First-principles data

Ta(CH$_3$O)$_5$ + O → Ta(CH$_3$O)$_4$(HCHO) + OH abstraction transition state in the gas phase, along the triplet reaction path / ωB97X-D3(BJ) / breaking C–H bond length: 1.20 Å / MBO of the breaking C–H bond: 0.72 / d(O–H) of the forming bond: 1.43 Å / Mayer bond order of the forming O-H bond: 0.27
gas-phase abstraction Mo(PhEt)2 + CH3 → Mo(cyclo[C(CHCH3)CHCHCHCHCH])(PhEt) + CH4, PhEt: ethylbenzene / ωB97X-D3(BJ) / bond length r(C–H) (reactant 1, reacting bond): 1.10 Å / MBO of the reacting C–H bond in reactant 1: 0.94 / Hirshfeld partial charge on the Mo atom of the first reactant: 0.24 e / Hirshfeld partial charge on C at the reaction center of the first reactant: -0.07 e
gas-phase oxidative addition MoHCp(CO)2 + CH4 → MoH2(CH3)Cp(CO)2 / ωB97X-D3(BJ) (remark: the path may end in a higher isomer of the product) / r(C···H) in the product (cleaved bond): 3.61 Å / Mayer's bond order for the ruptured carbon-hydrogen bond in the reaction product: 0.00 / new Mo–C bond length in the product: 2.25 Å / Mayer bond order of the new Mo-C bond in the product: 0.97 / new Mo–H bond length in the product: 1.68 Å / Mayer bond order of the new Mo-H bond in the product: 0.78
the gas-phase abstraction Ru(EtCp)(dmpd) + F → Ru(cyclo[C(CHCH3)CHCHCHCH])(dmpd) + HF, dmpd: 2,4-dimethylpentadienyl / ωB97X-D3(BJ) / bond length r(C–H) (reactant 1, reacting bond): 1.10 Å / MBO of the reacting C–H bond in reactant 1: 0.94 / Hirshfeld partial charge on the Ru atom of the first reactant: 0.34 e / Hirshfeld partial charge on C at the reaction center of the first reactant: -0.07 e